- Im-3m Fe(100)/I4/mmm Ca4Bi2O(001) junction: r2SCAN+rVV10 closest atomic contact across the interface 2.73 Å, interface dipole 0.824 eV
- R-3m Bi(0001)/F-43m ZnS(110) junction, coincidence cell 2: r2SCAN+rVV10 closest atomic contact across the interface 2.97 Å, interface dipole -0.630 eV
- P63/mcm Ti5Si3(10-10)/Pca21 HfO2(110) junction: r2SCAN+rVV10 closest atomic contact across the interface 2.09 Å, interface dipole 1.75 eV
- P63mc AlN(10-10)/Pnma ScAlO3(110) junction: r2SCAN+rVV10 interface separation energy 2.78 J/m2, closest atomic contact across the interface 1.73 Å, interface dipole 0.151 eV